Simulation summary

Formula, Symmetry, System, Method, Remark, Result
orthorhombic ZrTiIr, "Imma, no. 74", -, PBEsol+DMFT, -, long-time d-shell moment in the paramagnet (maximum over sites) 0.132 Bohr magnetons; highest instantaneous on-site magnetic moment of the d electrons 1.601 Bohr magnetons; mass enhancement factor 1.082
rhombohedral Ti2Al3Pt3, "R-3m, no. 166", 1/1 superlattice, PBEsol+DMFT, -, long-time d-shell moment in the paramagnet (maximum over sites) 0.163 Bohr magnetons; highest instantaneous on-site magnetic moment of the d electrons 1.624 Bohr magnetons; mass enhancement factor 1.116
orthorhombic LaCoNi, "Imma, no. 74", -, PBEsol+DMFT, -, long-time d-shell moment in the paramagnet (maximum over sites) 0.419 Bohr magnetons; highest instantaneous on-site magnetic moment of the d electrons 1.492 Bohr magnetons; mass enhancement factor 1.778
cubic Co2GaGe, "Fm-3m, no. 225", -, PBEsol+DMFT, -, long-time d-shell moment in the paramagnet (maximum over sites) 0.341 Bohr magnetons; highest instantaneous on-site magnetic moment of the d electrons 1.371 Bohr magnetons; mass enhancement factor 1.646
orthorhombic TaNbB3, "Amm2, no. 38", 1/1 superlattice, PBEsol+DMFT, -, long-time d-shell moment in the paramagnet (maximum over sites) 0.070 Bohr magnetons; highest instantaneous on-site magnetic moment of the d electrons 1.681 Bohr magnetons; mass enhancement factor 1.033
TaVSi4, P4/nmm, 2 + 2 superlattice, PBEsol+DMFT, -, long-time d-shell moment in the paramagnet (maximum over sites) 0.157 Bohr magnetons; highest instantaneous on-site magnetic moment of the d electrons 1.839 Bohr magnetons; mass enhancement factor 1.113
FeRuPt, I4mm, -, PBEsol+DMFT, not the ground state, long-time d-shell moment in the paramagnet (maximum over sites) 1.174 Bohr magnetons; highest instantaneous on-site magnetic moment of the d electrons 2.153 Bohr magnetons; mass enhancement factor 2.124
trigonal Ni2TeS6, "P-31m, no. 162", -, PBEsol+DMFT, -, long-time d-shell moment in the paramagnet (maximum over sites) 0.181 Bohr magnetons; highest instantaneous on-site magnetic moment of the d electrons 1.128 Bohr magnetons; mass enhancement factor 1.236
A15 V3Sn, -, -, PBEsol+DMFT, -, long-time d-shell moment in the paramagnet (maximum over sites) 0.406 Bohr magnetons; highest instantaneous on-site magnetic moment of the d electrons 1.961 Bohr magnetons; mass enhancement factor 1.432
FePt4Pd3, I4/mmm, -, PBEsol+DMFT, -, long-time d-shell moment in the paramagnet (maximum over sites) 2.964 Bohr magnetons; highest instantaneous on-site magnetic moment of the d electrons 3.100 Bohr magnetons
cubic Ti3Pt, "Pm-3m, no. 221", -, PBEsol+DMFT, -, long-time d-shell moment in the paramagnet (maximum over sites) 0.257 Bohr magnetons; highest instantaneous on-site magnetic moment of the d electrons 1.654 Bohr magnetons; mass enhancement factor 1.243
VWBC, Pmn21, 1 + 1 superlattice, PBEsol+DMFT, -, long-time d-shell moment in the paramagnet (maximum over sites) 0.107 Bohr magnetons; highest instantaneous on-site magnetic moment of the d electrons 1.726 Bohr magnetons; mass enhancement factor 1.113
1T-niobium ditelluride, -, -, PBEsol+DMFT, -, long-time d-shell moment in the paramagnet (maximum over sites) 0.233 Bohr magnetons; highest instantaneous on-site magnetic moment of the d electrons 1.775 Bohr magnetons; mass enhancement factor 1.148
trigonal ordered Fe2In0.5Ga0.5, "P-3m1, no. 164", 2/2 superlattice, PBEsol+DMFT, -, long-time d-shell moment in the paramagnet (maximum over sites) 1.991 Bohr magnetons; highest instantaneous on-site magnetic moment of the d electrons 2.403 Bohr magnetons
HfTiCr4, F-43m, 1 + 1 superlattice, PBEsol+DMFT, -, long-time d-shell moment in the paramagnet (maximum over sites) 0.105 Bohr magnetons; highest instantaneous on-site magnetic moment of the d electrons 2.018 Bohr magnetons; mass enhancement factor 1.226
orthorhombic W2HfVS8, "Pmm2, no. 25", 1/1 superlattice, PBEsol+DMFT, -, long-time d-shell moment in the paramagnet (maximum over sites) 0.302 Bohr magnetons; highest instantaneous on-site magnetic moment of the d electrons 1.811 Bohr magnetons; mass enhancement factor 1.114